Simulation summary

Task: estimate the HSE06 result for ordered In0.8Ga0.2N (C2/m, No. 12).
Answer: ⟨dNN⟩ (In site, 6-fold coordination) 2.303 Å

Q: What does r2SCAN give for La3YIn2Se3S3 (Cm, No. 8)?
A: The ⟨dNN⟩ (In site, 6-fold coordination) is 3.132 Å.

Q: What does r2SCAN give for Li2YInSeS3 (Pm)?
A: The ⟨dNN⟩ (In site, 6-fold coordination) is 2.697 Å.

Q: What does r2SCAN give for indium niobate (C2/m, No. 12)?
A: The ⟨dNN⟩ (In site, 6-fold coordination) is 2.173 Å.